{"formula": "Pa3CsO2N4", "sg": "P-3m1", "case": "(0001) facet", "xc": "r2SCAN+rVV10", "E_surf [J m-2]": 0.58}
{"formula": "VLiO2", "sg": "Cm", "xc": "r2SCAN+rVV10", "volume per atom [Å3/atom]": 8.4}
{"formula": "Zn3BaO4", "sg": "P2/c", "xc": "r2SCAN+rVV10", "volume per atom [Å3/atom]": 14.7}
{"formula": "Bi2W4Ti2Na", "sg": "I4/mmm", "xc": "r²SCAN", "density ρ [g/cc]": 11.98, "E_coh per atom [eV per atom]": 5.30, "total density of states (TDOS) at E_F [per eV per atom]": 0.48}
{"formula": "AlY2SiSe4", "sg": "P-3m1", "xc": "HSE", "formation energy per atom [eV per atom]": -1.47}
{"formula": "Mg3Te2Se", "sg": "Cc", "case": "(22-1) facet", "xc": "r2SCAN+rVV10", "E_surf [J m-2]": 0.62}
{"formula": "C11b niobium disilicide", "case": "(110) facet, slab: large", "xc": "r²SCAN", "r²SCAN ΔE_ads(F) [eV]": -1.71}
{"formula": "Al4PbO7", "sg": "C2/c", "xc": "r²SCAN", "B_0 [GPa]": 117}
{"formula": "NaNi2CoO6", "sg": "P2/m", "xc": "r2SCAN+U+rVV10", "calculated bandgap energy [eV]": 1.61}
{"formula": "Cr4O11As2", "sg": "P-1", "xc": "r²SCAN", "B_0 [GPa]": 148}
{"formula": "BiZrTh", "sg": "C2/m", "xc": "r2SCAN+rVV10", "volume per atom [Å3/atom]": 28.8}
{"formula": "Ni3Ca2Sr", "sg": "C2/m", "xc": "r2SCAN+rVV10", "volume per atom [Å3/atom]": 25.7}
{"formula": "AlSbO3", "sg": "P6322", "xc": "r2SCAN+rVV10", "B_0 [GPa]": 49}
{"formula": "Ru2LaCaGe2", "sg": "Pmma", "xc": "r²SCAN", "density ρ [g/cc]": 6.78, "signed distance to the hull of all other phases (positive above) [meV atom⁻¹]": 10, "E_coh per atom [eV per atom]": 5.06, "total density of states (TDOS) at E_F [per eV per atom]": 0.56}
{"formula": "indium antimonate", "sg": "I4_1md", "xc": "r2SCAN+rVV10", "elastic shear modulus [GPa]": 69, "modulus of elasticity in tension [GPa]": 186}
{"formula": "thorium nitride fluoride", "sg": "Pnma", "xc": "optB86b-vdW", "formation energy per atom [eV per atom]": -2.96}